Formula; Space group; System; Functional; Remark; Result
N at the Σ19 (116)[1-10] symmetric tilt grain boundary in bcc W; -; one impurity atom per 0.62 nm²; RPBE; the same calculation in r2SCAN missed its lab check; segregation energy from an interstitial site in bulk W (negative if bound) (most stable site) -2.57 eV
bare Ta(110) surface; -; "Si atom (in SiH; bonded to H, and to 4 Ta of the surface) of reacted SiH4 (split into SiH (on Ta) and 3 × H (on Ta)), at a coverage of 0.81/nm²"; r2SCAN+rVV10; other products may be lower; "bond length Si-H 1.49 Å; shortest bond length Si-Ta (to the surface) 2.53 Å; longest bond length Si-Ta (to the surface) 3.06 Å; height above the adsorbate-free surface's top heavy atom 1.8 Å"
the third transition state in the aqueous cleavage of the Si-O bond of Si-OH at a corner of the cage Si4O6, whose other corners bear H (a cluster model of SiO2) by water; -; "3 further explicit waters, in pure water, associative path; at this point: H transfer"; B3LYP-D4/C-PCM; -; "Si-O distance (bond to the leaving group) 1.797 Å; magnitude of the imaginary frequency 437 cm-1"
Cl-adsorbed Au(111) (θ = 6.9 Cl/nm², initially adsorbate-free surface); -; lateral cell area of 0.87 nm²; r2SCAN+rVV10; "a rebuilt layer, which a real surface needn't reach; from a provisional projection"; "mean Cl-Au ICOHP (added Cl bonded to 2 Au) -1.71 eV; mean Cl-Au bond order ICOBI (added Cl bonded to 2 Au) 0.28"
SiO2 (amorphous, ordinary density, from bond switching); -; one HF molecule; transition-state theory on r2SCAN+rVV10; "not checked against measurements; the glass is a bond-switching model; uncertain by an order of magnitude or more; a real film may be far more permeable"; "log10 of the permeability in mol/(m s Pa) (dilute gas, 200 °C, median over 5 cells) -14.7; log10 of the permeability in mol/(m s Pa) (dilute gas, 400 °C, median over 5 cells) -14.7; log10 of the permeability in mol/(m s Pa) (dilute gas, 900 °C, median over 5 cells) -14.7"
tetragonal F2Mg; -; niobium-on-magnesium substitution (NbMg), dopant-favourable growth limit, (Δμ_Nb, Δμ_Mg) = (0, -3.05) eV with respect to the elements; r2SCAN with HSE06 band edges; not checked against measurements; "formation energy with Fermi level at valence band top (charge +1) -4.32 eV; formation energy with Fermi level at valence band top (charge 0) 2.12 eV; formation energy with Fermi level in mid gap 0.41 eV"
AlOs; Pm-3m, No. 221; vacancy-mediated migration of hafnium, initial configuration Hf on Os site plus V(Os), ground-state pair has Hf shifted to the Al site; r2SCAN meta-GGA; -; "Bader charge of Hf (at the transition state) 1.36 e; magnetic moment of Hf (at the transition state) 0 μB; relaxation volume (at the transition state) 11.7 Å³; shortest Hf-Al distance (at the transition state) 2.76 Å; shortest Hf-Os distance (at the transition state) 2.83 Å"
cluster of 5 Zn atoms on pristine, unpassivated wurtzite ZnO(10-10); -; energetically preferred 3D or upright adsorption geometry; r2SCAN+rVV10; -; "shortest Zn-Zn distance within the cluster 2.40 Å; shortest distance to a surface O atom 1.97 Å; net Bader charge on the cluster 1.03 e; net Hirshfeld spin moment on the cluster 0.0 μB; adhesion energy against the free cluster frozen in this shape (positive if bound) 4.22 eV"
CoSi; P2_13, No. 198; nitrogen interstitial defect (N_i), most stable position, N coordination: 2 Si + 3 Co, N precursor: NH3, by-product: H2; PBEsol on rescaled r2SCAN geometries; not checked against measurements; "solution energy (without zero-point energy) 3.95 eV; solution energy (with zero-point energy from r2SCAN) 3.56 eV"
Cl diffusion along the (10-12)[1-210] symmetric tilt grain boundary in hcp Ru; -; -; DFT (PBEsol); the same calculation in r2SCAN missed its lab check; segregation energy from its most stable site in bulk Ru (negative if bound) -1.09 eV
NTa2; P-31m, No. 162; zirconium-on-tantalum substitution (ZrTa), Δμi ≤ 0 and vacancy E_f ≥ 0 as the only bounds on the rich limits, no limits from other compounds; optB86b-vdW on r2SCAN geometries; not checked against measurements; "solution energy (Ta-rich, Zr from bulk Zr) -0.63 eV; solution energy (N-rich, Zr from bulk Zr) -2.17 eV"
[Zr(C2H4NO2)(C2H5NO2)(OH)(H2O)3]²⁺(aq); -; "pentagonal bipyramidal, singlet, ligand bound by 1 amine N and 2 carboxyl O, protonated at amine N; ligand, in any protonation state: glycinate"; ωB97M-V/SMD//B3LYP-D4 with 12 explicit outer waters; -; total intrinsic atomic orbital charge on the outer waters 0.40 e